Simulation summary

amorphous SiO2 with a surface OH density of 4.1 nm⁻², band of the C-C stretch of CH3 bonded to C (mixed with the C-C stretch of CH2 bonded to C and Si; one mode per cell) at the reacting site after the step O-H* + O-Si(nPr)Cl2* → (O)2Si(nPr)Cl* + HCl (earlier: Si(nPr)Cl3 binds at O-H and loses Cl as HCl), 1.5 nm² supercell | PBEsol (remark: such values missed their lab check in r2SCAN+rVV10; one small patch, and a learned potential made the glass; the product may have lower forms) | harmonic wavenumber 1034 cm-1
clean (110) surface of molybdenum, band of the antisymmetric C-H stretch of CH3 bonded to Si (2 modes per cell) at the reacting site after the step SiHMe3 → SiMe3* + H*, 1.1 nm² supercell | rev-vdW-DF2 (remark: such values missed their lab check in r2SCAN+rVV10; the product may have lower forms) | harmonic wavenumber (intensity-weighted mean) 3004 cm-1
NH2/NH-terminated β-Si3N4(0001) (6.0 NH2 nm⁻², 6.0 NH nm⁻²), band of the rock of CH3 bonded to Si (the lower in wavenumber of 2 such; one mode per cell) at the reacting site after the step N-H* + SiMe2(NMe2)2 → N-SiMe2(NMe2)* + HNMe2, 1.5 nm² supercell | r2SCAN+rVV10 (remark: such values missed their lab check in r2SCAN+rVV10; the product may have lower forms) | harmonic wavenumber 750 cm-1 | harmonic wavenumber with D in place of H 577 cm-1
diamond-cubic Ge (Fd-3m), In on Ge's site next to Si on Ge's site, at the measured lattice, charge -1, C3v symmetry, local vibrational mode: the 2nd highest of 2, mainly a stretch of In-Si | HSE06 | harmonic wavenumber (64-site cell, one k-point) 372 cm-1
zinc-blende GaAs (F-43m), B on Ga's site next to a vacancy of As, charge +3, C3v symmetry, local vibrational mode: the 2nd highest of 2 | RPBE at r2SCAN's lattice | harmonic wavenumber (64-site cell, one k-point) 354 cm-1
hydroxylated (-111) surface of monoclinic HfO2 with 2.3 terminal OH/nm² and 2.3 bridging OH/nm², band of the bend of OH bonded to two Hf (the 4th highest in wavenumber of 6 such; one mode per cell) at the reacting site after the step O-H* + TaCl5 → O-TaCl4* + HCl, 1.3 nm² supercell | PBEsol (remark: such values missed their lab check in r2SCAN+rVV10; the product may have lower forms) | harmonic wavenumber 888 cm-1
diamond cubic Si (Fd-3m), B on Si's site next to interstitial Cr, charge 0, C3v symmetry, local vibrational mode: the only one found about its light atoms | RPBE at r2SCAN's lattice (remark: further local modes may be missing) | harmonic wavenumber (64-site cell, one k-point) 680 cm-1
amorphous InGaZnO4 with 6.9 OH per nm², band of the bend of OH bonded to Ga and In (the lower in wavenumber of 2 such; one mode per cell) at the reacting site after the step O-ZrCl3* + H2O → O-ZrCl2(OH)* + HCl (earlier: ZrCl4 binds at O-H and loses Cl as HCl), 1.2 nm² cell | rev-vdW-DF2 (remark: such values missed their lab check in r2SCAN+rVV10; one small patch, and a learned potential made the glass; other bonds also changed, which the equation doesn't show; the product may have lower forms) | harmonic wavenumber 835 cm-1
wurtzite gallium mononitride (P63mc), N self-interstitial complexed with the N self-interstitial (N_i–N_i), charge 0, C1 symmetry, local vibrational mode: the highest of 7 found about its light atoms, shared by the defect's N and N | PBEsol at r2SCAN's lattice | harmonic wavenumber 1533 cm-1
Ru(0001), with a quarter layer of O in hcp hollows (2×2), band of the bend of CH bonded to two C and Ru (mixed with the C-C stretch of CH bonded to two C and Ru; the 4th highest in wavenumber of 7 such; 6 modes per cell) at the reacting site after the step RuCp2 → Ru(C5H5)* + C5H5*, 1.0 nm² supercell | rev-vdW-DF2 (remark: such values missed their lab check in r2SCAN+rVV10; another conformer than in r2SCAN+rVV10; the product may have lower forms) | harmonic wavenumber (intensity-weighted mean) 1010 cm-1
(NH2 + H)/AlN(10-10) at full coverage (one NH2 atop each surface Al, one H atop each surface N), band of the symmetric N-H stretch of weakly hydrogen-bonded NH2 bonded to Al (2 modes per cell) at the reacting site after the step N-H* + N-Hf(NH2)3* → (N)2Hf(NH2)2* + NH3 (earlier: HfCl4 binds at N-H and loses Cl as HCl, then NH3 replaces the grafted group's Cl with NH2, releasing HCl (three times)), 0.9 nm² supercell | rev-vdW-DF2 (remark: the product may have lower forms) | harmonic wavenumber (intensity-weighted mean) 3383 cm-1